[DFT-r2SCAN] Zr2MoN3 (P-3m1) (remark: doubtful: it includes the strain energy of another functional's geometry): E_form = -1.36 eV per atom
[DFT (LDA)] TaVN2 (P-6): mean density of states in a window of roughly ±0.4 eV centred on EF = 0.221 states/eV per atom